Calculated properties

Q: What does SevenNet-l3i5+D3(BJ) (machine-learned potential) give for Ba2MgB2O6 (R-3m, No. 166)?
A: The formation energy per atom is -2.8 eV atom⁻¹.

Q: What does HSE06 give for BaSc3Al8 (P3m1, No. 156) (remark: doubtful: it includes the strain energy of another functional's geometry)?
A: The formation energy per atom is -0.4 eV atom⁻¹.

Task: estimate the PBEsol result for ordered InP0.6Sb0.4 (R3m, No. 160).
Answer: formation energy per atom -0.1 eV atom⁻¹

Task: estimate the r2SCAN result for YPt4In (F-43m, No. 216).
Answer: formation energy per atom -0.9 eV atom⁻¹

Task: estimate the PBEsol result for YTiCu2 (P4/mmm, No. 123).
Answer: formation energy per atom -0.1 eV atom⁻¹

Task: estimate the WC result for Na2AgAuS2 (P-6m2, No. 187).
Answer: formation energy per atom -0.6 eV atom⁻¹

Task: estimate the PET-MAD-S 1.6+D3(BJ) (machine-learned potential) result for Ca2Al2Se5 (P-3m1, No. 164).
Answer: formation energy per atom -1.5 eV atom⁻¹

Q: What does BLYP give for ordered Sn0.2Si0.8C (I-4m2, No. 119) (remark: doubtful: it includes the strain energy of another functional's geometry)?
A: The formation energy per atom is 0.0 eV atom⁻¹.

Q: What does r2SCAN+rVV10 give for ZnGeS2 (P3m1)?
A: The formation energy per atom is -0.6 eV atom⁻¹.

Q: What does r2SCAN give for sodalite-type Mg4P6N12S?
A: The formation energy per atom is -1.0 eV atom⁻¹.

Q: What does PBEsol give for LaAu4Sb (F-43m, No. 216)?
A: The formation energy per atom is -0.5 eV atom⁻¹.

Q: What does rVV10 give for Ti2SSeTe2 (R3m, No. 160)?
A: The formation energy per atom is -0.9 eV atom⁻¹.